Calculated properties

With DFT (r2SCAN), we obtain for YPdBi (P63mc, #186) a volume of 24.0 Å³/atom. With DFT (r2SCAN), we obtain for Zr2NiAsP (P63/mmc, #194) (remark: metallic, and in good metals electrons carry most of the heat) an electronic thermal conductivity by Wiedemann Franz at 300 K of 17 W/(m K), a bulk over shear modulus of 1.84, a longitudinal sound speed of 6.30 km/s, a transverse sound speed of 3.54 km/s, a mean sound speed of 3.94 km/s, a Debye temperature of 459 K and a minimum lattice thermal conductivity of 1.1 W/(m K).